{"compound": "Ag2PO3F", "space_group": "C2/c", "system": "Pr-for-Ag substitution, site 4e at 0 0.03 0.25, in the growth that favours it most", "method": "r2SCAN with HSE06 band edges", "remark": "further charges may be stable", "formation energy with Fermi level in mid gap [eV]": 2.33}
{"compound": "antifluorite sodium selenide", "space_group": "Fm-3m, no. 225", "system": "point defect H_{i}", "method": "r2SCAN+rVV10 with HSE06 band edges", "zero phonon line (hole capture at charge 0) [eV]": 1.68, "relaxation energy (hole capture at charge 0) [eV]": 1.36, "mean phonon energy (hole capture at charge 0) [meV]": 102, "lower bound on the Huang Rhys factor (hole capture at charge 0)": 13.4, "classical barrier to nonradiative capture (hole capture at charge 0) [eV]": 0.02}